DFT results

DFT (PBEsol) gives the (010) surface of PtNiGe2 (Pmc21) (17.9 Å film) a work function of 4.8 eV.